{"compound": "tetragonal CoMgCaH₆", "space_group": "P4/nmm, No. 129", "method": "r2SCAN, from the optical spectrum", "Drude plasma frequency [eV]": 2.05}
{"compound": "Ba4In6O13", "space_group": "Iba2", "method": "DFT (r2SCAN)", "phonon mean free path at 50% cumulative lattice thermal conductivity at 300 K (BTE, r2SCAN) [nm]": 20.5, "4-phonon to total scattering rate ratio for heat-carrying modes (phonon BTE, r2SCAN, 300 K) [%]": 12.1}
{"compound": "hexagonal Al₄AgY₃Ba₄O₁₅", "space_group": "P6₃mc, No. 186", "method": "DFT (r2SCAN)", "lattice thermal conductivity along the a axis at 300 K from the Boltzmann transport equation with r2SCAN [W/(m·K)]": 1.09, "BTE-calculated b-direction phonon thermal conductivity κ_ph at 300 K in r2SCAN [W/(m·K)]": 1.09, "lattice thermal conductivity κ_L in the c direction at 300 K from the phonon BTE with the r2SCAN functional [W/(m·K)]": 1.35, "phonon mean free path at 50% cumulative lattice thermal conductivity at 300 K (BTE, r2SCAN) [nm]": 4.8, "directionally averaged lattice thermal conductivity κ_l at 300 K for a monoisotopic composition (Peierls–Boltzmann equation, r2SCAN) [W/(m·K)]": 1.17, "4-phonon to total scattering rate ratio for heat-carrying modes (phonon BTE, r2SCAN, 300 K) [%]": 12.8}
{"compound": "rhombohedral Mo₄Tl₂O₁₃", "space_group": "R3, No. 146", "method": "r2SCAN+U", "theoretical density [g/cm^3]": 5.21}
{"compound": "rhombohedral Ga₂SrN₂", "space_group": "R3̄m, No. 166", "method": "HSE06 with spin-orbit coupling where it matters, averaged at 300 K, over all directions", "⟨m_h*⟩ (HSE06) [m₀]": 0.34}
{"compound": "monoclinic ScBiS₃", "space_group": "P2₁/m, No. 11", "method": "r2SCAN+rVV10", "mean atomic volume [Å^3/atom]": 24.4}
{"compound": "ScH3", "space_group": "Fm-3m", "method": "DFT (r2SCAN)", "magnetization M [μB per atom]": 0.00}
{"compound": "trirutile WV₂O₆", "system": "element: V", "method": "PBEsol+U+V", "average U value from linear response theory [eV]": 6.42, "average intersite interaction V with the ligands from linear-response theory [eV]": 1.35, "PBEsol+U+V d-orbital weight at the VBM [%]": 31}
{"compound": "GaAlN2", "space_group": "R3m", "method": "DFT (r2SCAN)", "magnetization M [μB per atom]": 0.00}
{"compound": "monoclinic Al₄Ga₃TlI₁₆", "space_group": "P2, No. 3", "system": "gap: HSE06, wavelength: 193, period: 100, width: 30, height: 150", "method": "Meep, on r2SCAN with the gap of HSE06", "wire-grid polarizer extinction ratio at 193 nm [dB]": 39.6, "wire-grid polarizer transmittance at 193 nm [%]": 28}
{"compound": "tetragonal V₇SbO₂₀", "space_group": "P4/n, No. 85", "method": "r2SCAN, of the electrons alone, at long wavelengths", "refr. index": 2.422, "linear birefringence": 0.441}
{"compound": "rhombohedral SnHf₆Pt₇S₂₈", "space_group": "R3̄, No. 148", "method": "r2SCAN+rVV10", "theoretical density [g/cm^3]": 6.42, "ΔE vs. competing phases [meV atom⁻¹]": 25, "cohesive energy E_c [eV/atom]": 5.12}